DFT results

crystal; system; method; remark; result
amorphous SiBCN with 8% H (modelled as Si28B24N54C8H10); one Kr atom; PBE0-D3(BJ) on r2SCAN+rVV10 geometries; "not checked against measurements; the glass is a bond-switching model; in some cells counted from a lower form of the glass"; barrier to diffusion (highest point of the easiest path through the glass, relative to the lowest site, median over 5 cells) 2.32 eV
hydrogenated amorphous silicon carbonitride (SiCN:H) with 21% H (modelled as Si46N32C26H28); one CH4 molecule, at one cell's bottleneck, in a ring of 11 Si, 5 C and 6 N atoms, centred 1.82 Å from the nearest atom of the undisturbed glass, closest contact H to H 1.73 Å; rev-vdW-DF2 on r2SCAN+rVV10 geometries; "not checked against measurements; the glass is a bond-switching model; for the intact gas, which may also react with the glass; counted from a lower form of the glass"; barrier to diffusion (highest point of the easiest path through the glass, relative to the lowest site) 1.39 eV
amorphous AlN network; one Ar atom; r2SCAN+rVV10; "not checked against measurements; a learned potential made the glass; in some cells a lower path may be missing, or one of the path's saddles is unconfirmed, so the barrier may be too low, or counted from a lower form of the glass"; "barrier to diffusion (highest point of the easiest path through the glass, relative to the lowest site, median over 5 cells) 4.97 eV; barrier to diffusion with zero-point energy (highest point of the easiest path through the glass, relative to the lowest site, median over 5 cells) 4.97 eV"